Q: What does DD-r2SCANH with spin-orbit coupling give for Sc2TeSe2 (Immm)?
A: The calculated band gap Eg is 1.26 eV.